Calculated properties

Crystal, Symmetry, Case, Theory, N(E) within ~0.2 eV of EF [states/eV per atom], Spin polarization near the Fermi level [%], Largest local spin magnetic moment μ_spin [μB]
Hf5Co4Ni, P4/mmm, +3% biaxial strain in the (001) plane, r2SCAN+rVV10, 0.557, 32.64, 1.423